AlSc2YN4 in Cm, #8 by PBEsol (remark: doubtful: the gap is so narrow that the bands may be inverted) => electron effective mass 0.25 m_e
ordered Cd0.25Zn0.75S0.25Te0.75 in Pm, #6 by PBE => electron effective mass 0.09 m_e
ordered Ge0.3Si0.7 in Imm2, #44, -1.5% biaxial strain in the (001) plane by revTPSS (remark: doubtful: the gap is so narrow that the bands may be inverted) => electron effective mass 0.24 m_e
cubic rubidium lead tribromide, at 4 GPa by PBE => electron effective mass 0.16 m_e